r2SCAN gives Mg2WPt9 (P4/mmm) a theoretical density of 18.11 g/cm3, a decomposition energy ΔE_d (compound minus competing phases) of -5 meV per atom, an energy of cohesion of 5.74 eV per atom and a density of states at the Fermi level of 0.60 per eV per atom. r2SCAN+rVV10 gives NbCl₃ (niobium trichloride) (Amm2) a theoretical density of 3.31 g/cm3, a decomposition energy ΔE_d (compound minus competing phases) of 109 meV per atom and an energy of cohesion of 4.21 eV per atom. Experiment gives NbCl3 (phase not stated) a density of 3.61 g/cm³ (293 K). optB86b-vdW gives antifluorite lithium telluride a theoretical density of 3.43 g/cm3 and a decomposition energy ΔE_d (compound minus competing phases) of -212 meV per atom. Measurements on Li2Te (Fm-3m) find a density of 3.39 g/cm³ (fluorite, X-ray). r2SCAN predicts that Zr2SiSeS (P4/nmm) has a theoretical density of 5.61 g/cm3, a decomposition energy ΔE_d (compound minus competing phases) of 34 meV per atom, an energy of cohesion of 5.73 eV per atom and a density of states at the Fermi level of 0.41 per eV per atom. r2SCAN+rVV10 gives BiGa₂O₃F₃ (P31m) a theoretical density of 6.55 g/cm3, a decomposition energy ΔE_d (compound minus competing phases) of 39 meV per atom and an energy of cohesion of 4.54 eV per atom. r2SCAN gives CuSi₂N₃ (Cmc2₁) a theoretical density of 4.52 g/cm3, a decomposition energy ΔE_d (compound minus competing phases) of 136 meV per atom and an energy of cohesion of 5.46 eV per atom. r2SCAN predicts that Ti₆Sn₂O (P-3m1) has a theoretical density of 6.20 g/cm3, a decomposition energy ΔE_d (compound minus competing phases) of -26 meV per atom, an energy of cohesion of 5.11 eV per atom and a density of states at the Fermi level of 0.75 per eV per atom. r2SCAN gives Ta₃Ru₂P₂ (I4/mmm) (spin-restricted) a theoretical density of 12.59 g/cm3, an energy of cohesion of 6.66 eV per atom and a density of states at the Fermi level of 0.739 per eV per atom. r2SCAN gives B₃PS₃ (C222₁) a theoretical density of 2.84 g/cm3, a decomposition energy ΔE_d (compound minus competing phases) of 90 meV per atom and an energy of cohesion of 4.81 eV per atom. r2SCAN predicts that CaSn₂Bi₂ (R-3m) has a theoretical density of 7.08 g/cm3, a decomposition energy ΔE_d (compound minus competing phases) of 61 meV per atom, an energy of cohesion of 2.93 eV per atom and a density of states at the Fermi level of 0.07 per eV per atom. r2SCAN predicts that CaPaF₆ (Fm-3m) has a theoretical density of 3.62 g/cm3, a decomposition energy ΔE_d (compound minus competing phases) of 45 meV per atom and an energy of cohesion of 5.82 eV per atom. r2SCAN predicts that ScNiB₄ (Pbam) has a theoretical density of 4.66 g/cm3, a decomposition energy ΔE_d (compound minus competing phases) of -27 meV per atom, an energy of cohesion of 6.18 eV per atom and a density of states at the Fermi level of 0.29 per eV per atom.